We ran SevenNet-l3i5 (machine-learned potential) on TiVO4 (No. 65) (-1% [001] uniaxial strain) and found that its volume is 10.5 Å3/atom.